First-principles data

We ran r2SCAN meta-GGA on the (331) GaZnCuCo surface in F-43m, No. 216 and found that its surface energy γ is 1.46 J m⁻².
When the (-111) V16Zn6GdNaO48 surface in P1, No. 1 is calculated with r2SCAN meta-GGA, the surface energy γ is 0.54 J m⁻².